Simulation summary

crystal  case  theory  remark  K–N stretching force constant for the nearest N among the neighbors of K and of its initial site [eV/Å²]  longitudinal force constant between K and the 2nd nearest of the N atoms neighboring it or its starting site [eV/Å²]  K–N stretching force constant for the 3rd to 4th nearest N among the neighbors of K and of its initial site [eV/Å²]  k_stretch(K–N) for the 5th closest N to K among those adjacent to it or to its initial site [eV/Å²]
beta-N4Si3  K-for-Si substitution (K_Si), -3 charge state, K relaxes to an interstitial-like position next to the vacated site  HSE  its small supercell probably lowers the symmetry; rough, as a distortion around the defect is nearly unstable  4.6  2.9  1.5  -0.2